Computed values

1. ZrMoS4 (Pmma), neutral Zr vacancy, 24-atom cell, from the pure elements: PBE+D3(BJ) formation energy 6.62 eV
2. orthorhombic Ti3CN2 (Immm, No. 71), (001) slab, 13.6 Å slab: PBE surface formation energy 2.58 J/m^2
3. tetragonal ordered In0.5Ga0.25Al0.25Sb (I-42m, No. 121): PET-MAD-S 1.6 (machine-learned potential) arithmetic mean of the Voigt and Reuss shear moduli 23.18 GPa, polycrystalline Young's modulus (Hill) 59.36 GPa, c11 65.71 GPa, c12 34.65 GPa, c13 34.74 GPa, c33 65.46 GPa
4. B3As2N (Cmc21): GFN1-xTB (tight binding) electron band mass 0.34 m₀